Simulation summary

compound; space group; system; theory; remark; result
Na2Zn3Te4; P-43m, cubic; +1% biaxial strain in the (111) plane; HSE06@PBE; -; calculated band gap 1.80 eV
TiSiO4; F-43m; -; PBE+rVV10L; without LO-TO splitting; highest zone-center phonon frequency 1059 cm-1
RhCo; R-3m; -; PW91; -; "density of states within about 0.2 eV of the Fermi level 1.583 states/eV per atom; mean Fermi velocity 3.465 10⁵ m/s; spin polarisation near the Fermi level -22.97 %; largest spin moment on one atom 1.776 μB; energy relative to the P-3m1 structure 3.72 meV/atom"
MgSnSiO5; Amm2, orthorhombic; +1.6% uniaxial strain along [001]; PET-MAD-S 1.6 (machine-learned potential); -; volume 11.2 Å³/atom